Calculated properties

TaScN (001) (space group P4/nmm, tetragonal), slab: large
functional: RPBE
RPBE adsorption energy of O: 1.17 eV

Nb12Sn7O44 (space group P-1, triclinic), ion: Cu, by: interstitial, directions: 1
functional: a search for hops corrected in HSE06 (with a learned potential, which alone relaxed some or all structures)
lowest barrier to long-range interstitial Cu migration with the HSE06 hybrid functional: 1.84 eV